First-principles data

| formula | symmetry | system | functional | remark | result |
|---|---|---|---|---|---|
| monoclinic La3 Pt8 Zn1 | Cm | neutral Pt_La defect (next to 1 La, 12 Pt and 3 Zn), 36-atom simulation cell, with respect to the elemental phases | DFT-HSE06 | doubtful: it includes the strain energy of another functional's geometry | formation energy 2.90 eV |
| monoclinic S4 Sb6 Te5 | C2/m | 2D slab, thickness 1 layer | r2SCAN+D3(BJ) | - | cleaving energy 0.31 J m⁻² |